First-principles data

Si, Sn_Si-S_Si associate, total magnetic moment 0 μB for q = +2 and 1 μB for q = +1 by HISS (remark: such values missed their lab check) => PL FWHM (0 K, electron capture, initial charge +2) 0.06 eV, emission linewidth at 0 K for hole capture by the +1 charge state 0.07 eV
β-Si3N4 (#176), V_Si-V_N associate, N site with 3 Si ligands, mean bond length 1.74 Å, net spin moment 1 μB when the charge is 0 and 0 μB when it is -1, metastable geometry at charge 0 by HSE (remark: such values missed their lab check) => PL FWHM (0 K, electron capture, initial charge 0) 0.67 eV
GaP, Au_Ga center, total magnetic moment 3 μB for q = +1 and 2 μB for q = 0 by r²SCAN (remark: the spin is unsure; a lower electronic state was found; one charge would lose its carrier to a band; such values missed their lab check) => PL FWHM (0 K, electron capture, initial charge +1) 0.12 eV
4H-SiC (#186), Fe_i center, spin magnetic moments of 3 and 2 μB in charge states +1 and 0, respectively, metastable in charge state +1 by r²SCAN (remark: such values missed their lab check) => PL FWHM (0 K, electron capture, initial charge +1) 0.37 eV
monoclinic HfO2 (P21/c), P on O's site, on the O site with 4 Hf neighbours at a mean 2.20 Å, net spin 0 μB at charge +3 and 1 μB at charge +2, in a metastable form at charge +2 by r²SCAN (remark: it has rearranged away from the named sites; one charge is never the lowest (negative U); the host also self-traps holes; such values missed their lab check) => emission linewidth at 0 K for hole capture by the +2 charge state 0.50 eV
GaN, V_Ga-Mn_Ga associate, total magnetic moment 4 μB for q = +1 and 5 μB for q = 0 by DD-r2SCAN (remark: the spin is unsure; such values missed their lab check) => PL FWHM (0 K, electron capture, initial charge +1) 0.54 eV
ZnO, Pd_Zn center, total magnetic moment 2 μB for q = 0 and 1 μB for q = -1 by DD-r2SCAN (remark: such values missed their lab check) => emission linewidth at 0 K for hole capture by the -1 charge state 0.41 eV
cubic BAs (F-43m), Co on B's site, net spin 2 μB at charge 0 and 3 μB at charge -1 by r²SCAN (remark: such values missed their lab check) => PL FWHM (0 K, electron capture, initial charge 0) 0.11 eV, emission linewidth at 0 K for hole capture by the -1 charge state 0.07 eV
low quartz (SiO2), Y_Si center, total magnetic moment 2 μB for q = +1 and 1 μB for q = 0 by HSE (remark: it has rearranged away from the named sites; the same atoms are lower as another defect; such values missed their lab check) => PL FWHM (0 K, electron capture, initial charge +1) 0.58 eV
InGaZnO4 (#10), Rh_Ga center, ordered cations, spin moment of 2 μB in the 0 charge state and 1 μB in the -1 charge state by HSE (remark: such values missed their lab check) => emission linewidth at 0 K for hole capture by the -1 charge state 0.43 eV
m-ZrO2, V_O center, 3-coordinate O site, mean O–Zr bond length 2.09 Å, spin-only moments 0 μB (charge +2) and 1 μB (charge +1) by DD-r2SCAN (remark: the host also self-traps holes; such values missed their lab check) => emission linewidth at 0 K for hole capture by the +1 charge state 0.54 eV
zincblende SiGe, F_i-V_Si associate, ordered compound, not a random alloy, M_tot(q = 0) = 1 μB, M_tot(q = -1) = 2 μB by HISS (remark: the same atoms are lower as another defect; the spin is unsure; such values missed their lab check) => PL FWHM (0 K, electron capture, initial charge 0) 0.07 eV, emission linewidth at 0 K for hole capture by the -1 charge state 0.10 eV